With DFT (r2SCAN), we obtain for IrCuB in Fdd2 a net magnetization of 0.0 μB/atom.

With DFT (r2SCAN), we obtain for orthorhombic AuLaPd in Cmcm, no. 63 a net magnetization of 0.0 μB/atom.

With DFT (r2SCAN), we obtain for β-NiZn in Pm-3m, no. 221 (remark: the magnetic order is undecided) a net magnetization of 0.1 μB/atom.

Calculations on orthorhombic Al2Se4Sr in Cccm, no. 66 with DFT (r2SCAN) yield a net magnetization of 0.0 μB/atom.